First-principles data

clean W(110), reaction ZrCp(NMe2)3 → C11H22N3Zr* + H* (by C-H scission; ZrCp(NMe2)3 = (cyclopentadienyl)tris(dimethylamido)zirconium) at a full inhibitor layer of (dimethylamino)trimethylsilane (bound by SiMe3(NMe2) → SiC5H14N* + ½ H2; 2.0 per nm²), supercell area of 1.48 nm² by r²SCAN+rVV10 => dTS(C–H), reacting atoms 1.74 Å, dTS(H–W), reacting atoms 1.93 Å, dTS(C–W), reacting atoms 2.90 Å
amorphous HfO2 with 6.7 F per nm², reaction [C4H9S]* + MoCl5 → Cl* + [C4H9S]MoCl4 at a full inhibitor layer of butanethiol (bound by BuSH + F* → C4H9S* + HF; 4.2 per nm²), 1.19 nm² cell by HSE06-D3(BJ)//r²SCAN+rVV10 (remark: not checked against measurements; one patch of a glass that a learned potential made; the slab has a lower form) => reaction energy from the separated reactants to the adsorbed products -1.39 eV, reaction energy including product desorption, relative to the separated reactants -0.60 eV
bare TiN(100) surface, full inhibitor layer of phenol (bound by phenol → C6H5O* + ½ H2), 1.78 nm² surface unit cell, packing density 5.6 molecules/nm² by r²SCAN+rVV10 (remark: its electronic state is in doubt) => mean O–Ti bond distance between adsorbate and surface 1.82 Å, mean Bader charge summed over the atoms of a molecule's largest adsorbed fragment -0.56 e, difference in cell dipole moment, inhibited minus uninhibited surface (positive if its positive end points outward) -0.80 e Å
OH-terminated amorphous SiO2 (4.1 OH nm⁻²), reaction [C6H5O]* + Ru(tmm)(CO)3 → [C6H5O]Ru(tmm)(CO)2* + CO (Ru(tmm)(CO)3 = tricarbonyl(trimethylenemethane)ruthenium) at a full inhibitor layer of phenol (bound by phenol + OH* → C6H5O* + H2O; 4.1 per nm²), less one molecule per cell,, 1.45 nm² supercell, gas pressure 10 Pa by transition-state theory on optB88-vdW//r²SCAN+rVV10 (remark: not checked against measurements; from a constrained structure, not a true saddle; one patch of a glass that a learned potential made; the slab has a lower form; with estimated vibrations) => Arrhenius activation energy at 250 °C, relative to the adsorbed state 2.38 eV, log10(k/s⁻¹) from the adsorbed state at 250 °C -11.0, log10 of the backward rate constant (s⁻¹) at 250 °C 11.1, log10 of the reactive sticking coefficient at 250 °C -21.9
clean Ru(0001), reaction HfCl4 → HfCl3* + Cl* at a full inhibitor layer of 1-hexene (bound by BuCHCH2 → C6H11* + ½ H2; 4.4 per nm²), supercell area of 1.57 nm² by optB88-vdW//r²SCAN+rVV10 (remark: not checked against measurements; the inhibitors move aside, over an unknown barrier) => reaction energy from the separated reactants to the adsorbed products -0.28 eV
clean Cu(111), bis(ethylcyclopentadienyl)ruthenium adsorbed on a full inhibitor layer of butyl(dimethylamino)dimethylsilane (bound by SiMe2(nBu)(NMe2) → SiC8H20N* + ½ H2; 1.3 per nm²), less one molecule per cell,, supercell area of 1.48 nm² by transition-state theory on optB88-vdW//r²SCAN+rVV10 (remark: not checked against measurements; with estimated vibrations) => activation energy for molecular desorption from the Arrhenius equation at 250 °C 1.12 eV, 150 °C rate constant for desorption as the intact molecule, as log10(k/s⁻¹) 4.9, 250 °C rate constant for desorption as the intact molecule, as log10(k/s⁻¹) 7.5, 350 °C rate constant for desorption as the intact molecule, as log10(k/s⁻¹) 9.2
Si(100)-(2×1), with one Cl on each dimer atom, reaction Hf(NEtMe)4 → Hf(NEtMe)3* + NEtMe* (opening one of the surface's Si-Si bonds; Hf(NEtMe)4 = tetrakis(ethylmethylamido)hafnium), 1.18 nm² cell by r²SCAN+rVV10 => length of the new Hf-Si bond in the product 3.21 Å, length of the new N-Si bond in the product 1.74 Å